Computed values

* SnSi$_{2}$CGe$_{2}$ [No. 156], [0001] axis strained uniaxially by -2%: DFT (r2SCAN) unit-cell edge length a 3.806 Å, unit-cell edge length c 18.48 Å, mass per unit volume 4.757 g cm⁻³, average nearest-neighbor distance ⟨d$_{NN}$⟩ 2.206 Å, minimum first-shell coordination distance d$_{min}$ of C 1.882 Å, longest C–X distance (X = first-shell neighbor) 1.888 Å